First-principles data

When hexagonal MoP (-1% biaxial strain in the (0001) plane) is calculated with PBEsol, the lattice strain Δd/d0 of the (0001) planes is 0.639 %.